CdHg2Te3 in C2, no. 5 by HSE06@PBE -> calculated Eg^dir 1.032 eV
FeNi3 in I4/mmm, no. 139 by revPBE -> magnetization M 1.2 Bohr magnetons per atom; vs observed: FeNi3 (Cu3Au type, Pm-3m): saturation moment per atom = 1.2 μB (ordered, approximate)